Tl3OI in P63/mmc / r2SCAN+rVV10 shifted to the HSE06 gap / refractive index at 589 nm (E ⊥ c) 3.29 / refractive index along the c axis at 589 nm 3.02
CsGdMnSe3 in Cmcm / r2SCAN+rVV10 shifted to the HSE06 gap / refractive index n_a at 589 nm 2.45 / refractive index n along [010] at λ = 589 nm 2.25 / refractive index along the c axis at 589 nm 2.49
Cs3AgTe2O8 in P-3m1 / r2SCAN shifted to the HSE06 gap / refractive index at 589 nm (E ⊥ c) 1.83 / refractive index along the c axis at 589 nm 1.85
SrAg2V4O12 in P4/nbm / r2SCAN shifted to the HSE06 gap / refractive index at 589 nm (E ⊥ c) 2.22 / refractive index along the c axis at 589 nm 2.32